Relaxed structures from a DFT study of these cases:
- the reaction Ga(NH2)2* + F* + NH3(g) → Ga(NH2)3* + HF(g) at a top Ga atom (originally bonded to 5 F) on GaF3(01-12) at its fivefold site
- the reaction Ga(NH2)3* → Ga vacancy + Ga(NH2)3(g) at a top Ga atom (originally bonded to 5 F) on GaF3(01-12) at its fivefold site
- the reaction Ga* + 3 F* → Ga vacancy + GaF3(g) at a top Ga atom (originally bonded to 5 F) on GaF3(01-12) at its fivefold site
- the reaction Ga* + 3 F* + 3 NH3(g) → Ga vacancy + Ga(NH2)3(g) + 3 HF(g) at a top Ga atom (originally bonded to 5 F) on GaF3(01-12) at its fivefold site
- the vacancy left by removing a top Ga atom (originally bonded to 5 F) and 3 F on GaF3(01-12) at its fivefold site
- the etch reaction GaF3(s) + 3 NH3(g) → Ga(NH2)3(g) + 3 HF(g) of bulk GaF3 (R-3c)
- a top Ga atom (originally bonded to 5 F) carrying 2 NH2 (the surface has 2 F fewer) on GaF3(01-12) at its fivefold site
- a top Ga atom (originally bonded to 5 F) carrying 3 NH2 (the surface has 3 F fewer) on GaF3(01-12) at its fivefold site

They can include metastable forms and reference structures, such as a clean host or a free molecule. Learned potentials proposed many of the starting structures, and made any amorphous part.

A slab (F141Ga48H6N3), relaxed in r2SCAN+rVV10 with the first 56 atoms held:
198
Lattice="14.2072 0 0 0.9766 14.1736 0 0 0 30" pbc="T T F"
F 6.819 0.623 6
F 13.922 0.623 6
F 3.511 4.167 6.001
F 10.614 4.166 6
F 7.306 7.71 6
F 14.411 7.71 6
F 3.999 11.253 6
F 11.103 11.253 6
F 2.131 0.551 7.268
F 9.235 0.551 7.268
F 4.355 1.89 7.332
F 11.459 1.89 7.331
F 5.927 4.095 7.269
F 13.031 4.095 7.268
F 1.047 5.433 7.332
F 8.151 5.433 7.331
F 2.62 7.638 7.269
F 9.723 7.638 7.268
F 4.843 8.977 7.332
F 11.947 8.977 7.331
F 6.415 11.182 7.269
F 13.519 11.181 7.269
F 1.536 12.52 7.332
F 8.639 12.52 7.331
Ga 0.254 0.226 7.605
Ga 7.357 0.226 7.605
Ga 4.05 3.77 7.606
Ga 11.153 3.77 7.605
Ga 0.742 7.313 7.606
Ga 7.846 7.313 7.605
Ga 4.538 10.857 7.606
Ga 11.642 10.857 7.605
Ga 3.792 0.278 8.02
Ga 10.896 0.278 8.02
Ga 0.484 3.821 8.02
Ga 7.588 3.821 8.02
Ga 4.28 7.365 8.02
Ga 11.384 7.365 8.02
Ga 0.973 10.908 8.02
Ga 8.076 10.908 8.02
F 7.137 2.047 8.249
F 14.241 2.047 8.249
F 2.252 3.317 8.225
F 9.355 3.317 8.225
F 3.829 5.591 8.25
F 10.933 5.591 8.249
F 6.048 6.86 8.226
F 13.151 6.86 8.225
F 7.626 9.134 8.249
F 14.729 9.134 8.25
F 2.74 10.403 8.226
F 9.844 10.403 8.225
F 4.318 12.678 8.249
F 11.421 12.678 8.249
F 6.536 13.947 8.225
F 13.639 13.947 8.225
F 11.698 3.414 9.44
F 4.565 3.461 9.472
F 1.258 7.01 9.497
F 8.303 7.012 9.489
F 5.068 10.524 9.462
F 12.14 10.572 9.499
F 1.766 14.09 9.464
F 8.854 14.069 9.462
F 3.432 0.892 9.71
F 10.529 0.857 9.716
F 7.192 4.414 9.703
F 14.332 4.442 9.71
F 3.874 7.98 9.704
F 10.992 7.971 9.686
F 7.725 11.489 9.72
F 14.833 11.514 9.709
F 9.561 4.392 10.802
F 11.934 5.748 10.801
F 13.344 7.958 10.836
F 2.974 11.527 10.835
F 5.776 0.901 10.865
F 12.887 0.891 10.853
F 8.115 2.229 10.85
F 1.033 2.262 10.863
F 2.473 4.462 10.877
F 4.778 5.813 10.905
F 6.235 7.978 10.922
F 1.524 9.322 10.899
F 10.075 11.516 10.923
F 5.316 12.888 10.858
F 12.413 12.85 10.926
F 8.595 9.294 10.962
Ga 0.481 0.481 11.218
Ga 7.583 0.455 11.216
Ga 4.267 4.014 11.226
Ga 11.368 3.988 11.173
Ga 4.77 11.117 11.204
Ga 8.042 7.527 11.294
Ga 0.914 7.591 11.256
Ga 11.875 11.076 11.324
Ga 11.593 7.512 11.431
Ga 4.479 7.595 11.445
Ga 11.146 0.448 11.485
Ga 4.041 0.483 11.481
Ga 0.72 4.026 11.473
Ga 7.828 3.996 11.456
Ga 1.227 11.12 11.48
Ga 8.328 11.099 11.49
F 9.799 6.984 11.693
F 9.328 0.048 11.833
F 2.235 0.067 11.825
F 10.85 2.284 11.818
F 6.006 3.589 11.822
F 13.125 3.603 11.821
F 7.482 5.801 11.833
F 11.323 9.329 11.783
F 13.653 10.629 11.799
F 6.505 10.678 11.817
F 0.928 12.946 11.827
F 8.005 12.934 11.832
F 3.727 2.315 11.851
F 0.449 5.864 11.877
F 2.684 7.192 11.91
F 4.225 9.405 11.86
F 10.977 4.606 12.926
F 7.222 1.111 12.979
F 0.15 1.157 12.977
F 3.923 4.673 13.023
F 4.428 11.748 12.975
F 12.183 7.045 13.145
F 7.645 8.03 13.111
F 14.7 8.202 13.066
F 11.613 11.61 13.124
F 4.573 0.136 13.238
F 11.723 0.127 13.222
F 8.396 3.654 13.198
F 1.298 3.777 13.228
F 1.856 10.758 13.185
F 8.869 10.787 13.225
F 4.926 7.254 13.272
H 2.095 6.304 13.827
F 10.073 8.242 13.79
F 12.32 9.371 14.283
F 13.955 11.652 14.324
F 9.628 1.048 14.426
F 4.901 2.433 14.428
F 12.044 2.395 14.405
F 6.338 4.559 14.397
F 13.362 4.636 14.427
F 8.703 5.979 14.431
F 6.81 11.722 14.362
F 2.088 13.125 14.354
F 2.533 1.064 14.516
F 9.195 13.096 14.478
Ga 11.578 4.143 14.588
F 5.471 9.535 14.604
Ga 0.724 0.741 14.669
Ga 7.835 0.716 14.658
Ga 4.549 4.205 14.684
N 1.627 6.26 14.734
Ga 5.048 11.393 14.655
Ga 8.535 7.809 14.796
Ga 11.529 7.715 14.872
Ga 0.57 7.871 14.907
Ga 12.209 11.196 14.932
Ga 1.486 11.358 15.038
Ga 11.428 0.625 15.079
Ga 4.339 0.691 15.112
Ga 8.141 4.224 15.053
Ga 0.979 4.367 15.092
Ga 5.091 7.724 15.056
Ga 8.617 11.344 15.073
F 9.948 3.672 15.318
F 11.28 5.804 15.303
F 8.095 9.512 15.349
F 3.435 10.938 15.341
F 6.191 0.26 15.361
F 13.31 0.286 15.386
F 7.637 2.388 15.412
F 0.582 2.473 15.37
F 2.887 3.89 15.421
H 2.374 6.342 15.426
F 10.393 10.835 15.37
F 11.942 13.01 15.407
F 4.536 5.894 15.477
F 4.88 13.042 15.477
F 6.791 7.366 15.58
N 1.195 9.487 15.71
N 13.153 7.547 15.92
F 3.671 8.182 15.976
F 9.989 7.789 16.076
H 2.084 9.288 16.171
H 13.213 6.656 16.416
H 14.728 9.735 16.443
F 12.835 10.515 16.479
H 13.103 8.301 16.61
F 1.327 12.117 16.621
F 4.054 1.339 16.705
F 11.087 1.297 16.651
F 0.444 4.831 16.719
F 7.769 4.807 16.655
F 8.106 11.878 16.656
